Calculated properties

r2SCAN+rVV10 predicts that a suspended 6-cation-layer-thick TiO2 membrane cut parallel to the (112) plane of anatase (I41/amd) (with 1 H2O taken up on each face per 29 Å² cell) (remark: not checked against measurements; sensitive to the arrangement of H) has an abs(E_vac(top face) − E_vac(bottom face)) of 0.00 eV and an ionisation energy minus that of the adsorbate-free film (taken from the bulk valence band edge, mean of both sides) of -0.83 eV.
HSE06 ΔSCF on r2SCAN+rVV10 geometries predicts that an O atom (bonded to C and Al; accepting 2 H bonds from N) of intact adsorbed AlMe2(OiPr) on AlN(0001) slab with a mixed top termination of 75% Al–NH2 and 25% Al–NH3 (coverage 1.00 per nm²) (remark: its lab check passed, but had no case like this; the slab has an unscreened polarization field; the slab's own field lowers the top's lines by roughly 0.55 eV against the substrate's) has an O 1s core-electron binding energy (CEBE) from the adsorbate-free substrate's vacuum level on a scale anchored to one measured line of 534.79 eV.
ωB97M-V//r2SCAN+rVV10 gives the reaction O-H* + Ru(dmpd)2 → O-Ru(dmpd)* + Hdmpd (Ru(dmpd)2 = bis(2,4-dimethylpentadienyl)ruthenium) on monoclinic ZrO2(-111), hydroxylated (4.5 bridging OH per nm²) (1.33 nm² cell) (remark: r2SCAN+rVV10 missed its lab check on barriers) a reaction barrier from the adsorbed state of 1.51 eV and a TS energy relative to separated reactants of 0.29 eV.
r2SCAN molecular dynamics gives the Ge PKA in cubic GeSi (F-43m) (bonded to 4 Si, 144-atom cell at 0 K, kicked along [-0.08 -1 -0.75], 33° from pointing at a bonded neighbour, on a line that passes 0.6 Å from the Ge atom 3.9 Å ahead) a maximum PKA displacement at a recoil energy of 17.2 eV of 2.89 Å, a maximum PKA displacement at a recoil energy of 20.6 eV of 3.15 Å, a maximum PKA displacement at a recoil energy of 24.8 eV of 3.61 Å, a maximum PKA displacement at a recoil energy of 29.7 eV of 4.65 Å, a maximum PKA displacement at a recoil energy of 35.7 eV of 5.27 Å and a maximum PKA displacement at a recoil energy of 42.8 eV of 5.99 Å.
r2SCAN ΔSCF gives an In atom (neighbours O at 2.11, 2.17, 2.25, 2.25 and 2.38 Å; H at 1.87 Å; nearest metal In at 3.23 Å; 1.8 Å from the defect) at an O vacancy holding one H (charge -1; as H on metal; the missing O was bonded to 4 In; nearest metals In at 1.8 Å, In at 2.0 Å, In at 2.6 Å, In at 2.8 Å and In at 3.4 Å) in amorphous 4:1:1 indium-gallium-zinc oxide (remark: not checked against measurements; a learned potential made the glass; it may ionize in a larger cell; metals trap two of the electrons, and in HSE06 such forms are almost never as stable as charge +1; without the cell's charged background, about 0.2 eV higher per unit of positive charge) a core-electron binding energy shift ΔCEBE of In 3d from the In mean in the defect-free film of 0.17 eV.
r2SCAN+rVV10 gives a single copper adatom on a pseudomorphic cobalt monolayer on copper (111) (remark: this method missed its lab check on metal adatoms; the added element's arrangement is assumed) an atomic adsorption energy with respect to the isolated atom (negative means binding) of -3.623 eV.
r²SCAN predicts that an O atom (bonded to 2 In and 1 Zn; 3.14 Å from the defect) at an O vacancy (charge 0; the missing O was bonded to 2 In and 1 Zn; nearest metals Zn at 1.7 Å, In at 1.9 Å, In at 2.1 Å, In at 3.3 Å and Zn at 3.5 Å) in amorphous 2:1:3 indium-gallium-zinc oxide (remark: such values missed their lab check; a learned potential made the glass; it may ionize in a larger cell) has a ¹⁷O NMR quadrupolar coupling parameter C_Q of 4.32 MHz and an electric field gradient asymmetry parameter of 0.54.
r2SCAN+rVV10 on rescaled r2SCAN geometries gives H trapped at a vacancy of Al in V2AlC (P63/mmc) (remark: not checked against measurements) a log10 of the vacancy-to-host-atom ratio at which half of the hydrogen is trapped at 100 °C of -15.0, a log10 of the vacancy-to-host-atom ratio at which half of the hydrogen is trapped at 400 °C of -8.5 and a log10 of the vacancy-to-host-atom ratio at which half of the hydrogen is trapped at 800 °C of -5.4.
r²SCAN predicts that an O atom (bonded to 1 In, 1 Ga and 1 Zn at 1.78 to 2.16 Å) in amorphous 2:2:1 indium-gallium-zinc oxide (defect-free, quenched sample 4) (remark: such values missed their lab check; a learned potential made the glass) has a ¹⁷O NMR quadrupolar coupling parameter C_Q of -3.42 MHz and an electric field gradient asymmetry parameter of 0.81.
RPBE//rev-vdW-DF2 predicts that the reaction cyclo[CH(O)CHCHCHCHCH]* → C6H6* + O* on Rh(111) (remark: not checked against measurements) has a ΔrE for separately adsorbed species of -0.92 eV.
PBE0-D3(BJ)//ωB97X-D3(BJ) gives the gas-phase dissociative ionization e⁻ + TaCl4(NHMe) → TaCl4⁺ + NHMe + 2 e⁻ (remark: not checked against measurements) a minimum energy thermochemically required for the reaction at 0 K of 10.50 eV.
RPBE on rescaled PBEsol geometries gives the [0001]-oriented step edge on the (10-10) face of hexagonal Ru (P6_3/mmc) (unreconstructed, terrace ending in a close pair of planes, one layer high, from the vicinal (3-1-20) surface with terraces 6.7 Å wide, lowest-energy edge termination in PBEsol, whose least coordinated atom is Ru with 7 neighbours) (remark: the same calculation in r2SCAN+rVV10 missed its lab check) a step energy per repeat unit along the edge of 951 meV and a step line energy of 221.3 meV/Å.
r2SCAN+rVV10 predicts that monoclinic ZrO2 of space group P21/c doped with Al at a 12.5% cation-site fraction and F at a 6.25% anion-site fraction (stress-free, one quasi-random Zr28Al4O60F4 cell) has a ⟨ε^S⟩, static relative permittivity of 18.7, a lowest principal clamped static permittivity ε^S of 15.6, a middle principal static relative permittivity at fixed strain of 19.3 and a largest principal static dielectric constant at fixed strain of 21.1.
HSE06 on r2SCAN geometries predicts that an O atom (bonded to 1 Ga and 2 Zn; 3.72 Å from the defect) at interstitial H (charge +1; as a hydroxyl; nearest metals In at 2.6 Å, In at 2.6 Å, Zn at 2.8 Å, Ga at 3.0 Å and Ga at 3.0 Å) in amorphous InGaZnO4 of low density (5.53 g/cm³) (remark: such values missed their lab check; a learned potential made the glass) has a ¹⁷O NMR quadrupolar coupling parameter C_Q of 5.52 MHz.
scalar-relativistic CCSD(T) predicts that the ruthenium–thallium neutral-atom pair in isolation (lowest electronic state found, relative to the separate atoms) (remark: not checked against measurements; lacks spin-orbit coupling, which matters here) has a V(r = 1.1 Å) of 187.2 eV, a V(r = 1.2 Å) of 122.9 eV, a V(r = 1.3 Å) of 81.08 eV, a V(r = 1.4 Å) of 53.43 eV, a V(r = 1.8 Å) of 8.791 eV and a V(r = 2 Å) of 2.354 eV.
transition-state theory on RPBE with r2SCAN+rVV10's prefactor gives a lone Ir adatom on an Mg-doped Ir(111) surface (1/4 of top-layer sites substituted) (remark: not checked against measurements; the added element's arrangement is assumed; the prefactor is assumed, and may be tenfold off) a Γex per path for adatom exchange with a surface atom at 25 °C of 0.00017 s⁻¹, a Γex per path for adatom exchange with a surface atom at 100 °C of 0.30 s⁻¹, a Γex per path for adatom exchange with a surface atom at 250 °C of 1500 s⁻¹ and a Γex per path for adatom exchange with a surface atom at 400 °C of 170000 s⁻¹.
B2GP-PLYP-D3(BJ)//ωB97X-D3(BJ) gives the gas-phase dissociation InHF → InH + F (remark: not checked against measurements) a BDE at 0 K of 3.55 eV.
r2SCAN+rVV10 predicts that a surface Ti atom (bonded to 3 N; level with the surface's top heavy atom; one of 12 alike) of bare TiN(111), ending in Ti has a titanium–nitrogen bond length of 2.06 Å.
rev-vdW-DF2 on r2SCAN+rVV10 geometries gives one Ne atom in a-SiO2 (at one cell's bottleneck, in a ring of 9 Si and 9 O atoms, centred 2.62 Å from the nearest atom of the undisturbed glass, closest contact Ne to O 2.69 Å) (remark: not checked against measurements; a learned potential made the glass) a permeation activation energy EP (maximum along the most favorable pathway through the glass, measured from the free gas) of 0.03 eV and a diffusion activation energy ED (maximum along the most favourable pathway through the glass, measured from the most stable site) of 0.11 eV.
r2SCAN with HSE06 band edges predicts that Be incorporated on the Al sublattice (Be_Al) in monoclinic Al7N8Sc (Cm) (an ordered alloy, on the 2a site with 4 N neighbours at a mean 1.91 Å, in the growth that favours it most, with chemical potentials relative to the elements of -1.33 eV for Be and -2.23 eV for Al) (remark: the host itself is unstable; the chemical potentials are unsure; not checked against measurements) has a defect formation energy at the valence band maximum (q = +1) of 1.81 eV, a defect formation energy at the valence band maximum (q = -1) of 3.82 eV and an energy of defect formation with the Fermi level at the gap centre of 1.15 eV.
r²SCAN gives an O atom (bonded to 2 In and 2 Zn; 3.61 Å from the defect) at an O vacancy (charge 0; the missing O was bonded to 1 In and 3 Zn; nearest metals Zn at 1.7 Å, In at 1.9 Å, Zn at 2.1 Å, Zn at 2.4 Å and Zn at 3.2 Å) in a-InZnO (In:Zn = 1:3) (remark: such values missed their lab check; a learned potential made the glass; it may ionize in a larger cell) a ¹⁷O NMR quadrupolar coupling parameter C_Q of -1.59 MHz and an electric field gradient asymmetry parameter of 0.56.
scalar-relativistic MP2 predicts that the sodium–rhenium neutral-atom pair in isolation (lowest electronic state found, head-on collision, by centre-of-mass energy) (remark: not checked against measurements; lacks spin-orbit coupling, which matters here) has a r_min(E = 3 eV) of 1.987 Å, a r_min(E = 10 eV) of 1.582 Å, a r_min(E = 30 eV) of 1.285 Å and a r_min(E = 100 eV) of 0.991 Å.
ωB97M-V//ωB97X-D3(BJ) gives the gas-phase dissociative ionization e⁻ + TaMe2 → TaMe⁺ + CH3 + 2 e⁻ (remark: not checked against measurements) a minimum energy thermochemically required for the reaction at 0 K of 10.05 eV.
ωB97X-D3(BJ) predicts that gaseous SrCp2 (name: bis(cyclopentadienyl)strontium) has a stockholder (Hirshfeld) charge on Sr of 0.71 e and a sum of Hirshfeld atomic charges over each C5H5 ligand of -0.35 e.